## SiO<sub>2</sub>(101) (α-cristobalite, 4.9 single silanols/nm²), band of the Si-O stretch of OH bonded to Si (mixed with the bend of OH bonded to Si; motion of the slab's own bonds; the lower in wavenumber of 2 such; 2 modes per cell) at the reacting site after the step O-HfBr3* + H2O → O-HfBr2(OH)* + HBr (earlier: HfBr4 binds at O-H and loses Br as HBr), 1.6 nm² cell
DFT (PBEsol) results
remark: not checked against measurements; the product may have lower forms; rough, from few k-points
integrated IR absorption intensity per cell, summed over both in-plane polarisations: 210 km/mol